perovskite SrHfS₃ in No. 62 was studied in r²SCAN, where its electron polaron coupling constant α equals 1.48, its binding energy of the electron polaron equals 54 meV, its e⁻ polaron eff. mass equals 0.56 m₀, its hole polaron coupling constant (Froehlich alpha) equals 1.59, its polaron binding energy E_p (holes) equals 58 meV and its h⁺ polaron eff. mass equals 0.70 m₀.
MgWO₄ in No. 13 was studied in r²SCAN, where its electron polaron coupling constant α equals 3.14, its binding energy of the electron polaron equals 274 meV, its e⁻ polaron eff. mass equals 4.3 m₀, its hole polaron coupling constant (Froehlich alpha) equals 3.33, its polaron binding energy E_p (holes) equals 291 meV and its h⁺ polaron eff. mass equals 5.1 m₀.